O vacancy with 2 N in place of 2 O beside it near the interface of amorphous Al2O3 on amorphous In3GaZn2O8, 0.4 Å into the amorphous In3GaZn2O8 from interface 1 by HISS (remark: one site in one model; shallow levels aren't counted; includes a wider rearrangement of the stack) → stable charge state at the a-In3GaZn2O8 VBM 4 e, stable defect charge for the Fermi level at the bottom of the conduction band of amorphous In3GaZn2O8 0.00 e
an O vacancy with added 2 H near the interface of amorphous HfO2 on amorphous In3GaZn2O8, 0.1 Å into the amorphous HfO2 from interface 1 by TASK (remark: one site in one model; shallow levels aren't counted; the passivant doesn't stay bonded at the defect; a nearby site is lower; a lower state of another sort isn't counted) → stable charge state at the a-In3GaZn2O8 VBM 4 e, stable defect charge for the Fermi level at the bottom of the conduction band of amorphous In3GaZn2O8 2 e